Q: What does r2SCAN give for a (001) slab of Au$_{3}$Ag$_{2}$In$_{2}$ (P$\bar{1}$, #2) (6.6 Å film)?
A: The E$_{surf}$ is 0.82 J/m2.

Q: What does r2SCAN+SOC give for the (010) surface of Ti6VRh5 (Cmmm) (6.4 Å film) (remark: doubtful: it includes the strain energy of another functional's geometry)?
A: The E$_{surf}$ is 1.99 J/m2.

Q: What does HSE06 give for a (11$\bar{2}$0) slab of PtAu$_{3}$ (R$\bar{3}$m, #166) (5.7 Å film) (remark: doubtful: it includes the strain energy of another functional's geometry)?
A: The E$_{surf}$ is 1.30 J/m2.

Q: What does MEAM (force field) give for a (0001) slab of Ag$_{8}$Cu (R$\bar{3}$, #148) (13.8 Å film)?
A: The E$_{surf}$ is 0.84 J/m2.